{"formula": "a-InGaZnO₄", "case": "O atom (bonded to 2 Ga and 2 Zn; 3.11 Å from the defect) at an O vacancy holding two H (charge +2; as one H on metal and a hydroxyl; the missing O was bonded to 2 In, 1 Ga and 1 Zn; nearest metals Ga at 2.0 Å, In at 2.2 Å, Zn at 2.5 Å, In at 2.5 Å and Zn at 3.2 Å)", "xc": "LAK on r2SCAN geometries", "remark": "such values missed their lab check; a learned potential made the glass", "nuclear quadrupole coupling constant C_Q of ¹⁷O [MHz]": -2.03}